{"compound": "bare Pt(111)", "system": "dicarbonyl(methylcyclopentadienyl)(nitrosyl)molybdenum adsorbed, 1.07 nm² cell, gas at 10 Pa", "method": "transition-state theory on r²SCAN+rVV10", "remark": "its electronic state is in doubt", "common logarithm of the fraction of sites occupied by the intact molecule at equilibrium at 250 °C, disregarding reactions": 0.0}
{"compound": "PtF₃ on the Si-terminated PtSi(011) surface (axes b < a < c)", "method": "detailed balance with unit sticking on r²SCAN+rVV10//rev-vdW-DF2", "remark": "the same calculation in rev-vdW-DF2 missed its lab check on binding energies; some starts fell apart, so it may be short-lived", "log10 k_des(200 °C) in s⁻¹": -42.7, "log10 k_des(300 °C) in s⁻¹": -32.2, "log10 k_des(400 °C) in s⁻¹": -24.8}
{"compound": "tetragonal Pd₅AgP", "space_group": "P4/mmm, No. 123", "system": "(110) surface orientation, [11̄0] transport direction, no grain boundaries, purely diffuse surface scattering", "method": "r²SCAN + a Boltzmann size-effect model", "remark": "not checked against measurements; its bulk resistivity comes from a calculation that missed its lab check", "thin-film resistivity at 295 K and 5 nm thickness [μΩ cm]": 25.3, "thin-film resistivity at 295 K and 10 nm thickness [μΩ cm]": 17.3, "thin-film resistivity at 295 K and 20 nm thickness [μΩ cm]": 13.0}
{"compound": "amorphous indium gallium zinc oxide with an atomic ratio of In:Ga:Zn = 1:2:1", "system": "O atom (bonded to 2 Ga and 1 Zn; 2.82 Å from the defect) at interstitial H (charge -1; as H on metal; nearest metals Ga at 1.6 Å, Zn at 2.1 Å, Ga at 2.7 Å, Ga at 3.1 Å and Ga at 3.2 Å)", "method": "HSE06 on r²SCAN geometries", "remark": "such values missed their lab check; a learned potential made the glass; usually not the lowest form at this charge; includes a lasting rearrangement of the glass", "¹⁷O C_Q [MHz]": 4.73}
{"compound": "gaseous RuOBr4", "system": "name: tetrabromooxoruthenium", "method": "ωB97M-V//ωB97X-D3(BJ)", "cation relaxation energy (E_rearranged − E_neutral geometry) [eV]": -0.55, "energy of the optimised anion relative to the vertically formed anion [eV]": -0.62}
{"compound": "SiMe3Cl adsorbed on bare monoclinic HfO2(-111)", "system": "undissociated, 0.76 molecules/nm²", "method": "rev-vdW-DF2//r²SCAN+rVV10", "remark": "not checked against measurements; at best metastable, as a reacted form is lower in r2SCAN+rVV10", "adsorption energy (negative if bound) [eV]": -0.68}
{"compound": "gaseous SiHMe(OEt)⁺", "system": "singlet, cation of: ethoxohydrido(methyl)silicon", "method": "ωB97X-D3(BJ)", "Hirshfeld charge of the silicon atom [e]": 0.76, "Hirshfeld (stockholder) charge of the terminal H directly attached to the central Si [e]": 0.00, "q_Hirshfeld(CH₃) [e]": 0.13, "Hirshfeld fragment charge of the ethoxido ligand [e]": 0.11}
{"compound": "diamond cubic Si", "space_group": "Fd-3m", "system": "interstitial Si, charge -1, spin 1/2, about C2v symmetry, nucleus: Si with 4 Si at 2.29 to 2.46 Å, part of the defect and with the most spin, mean of 2 alike", "method": "DD-PBE0 on HSE06 geometries", "remark": "probably depends on the cell's size; sensitive to the k-mesh", "net spin within the atom's Voronoi cell [electrons]": 0.118}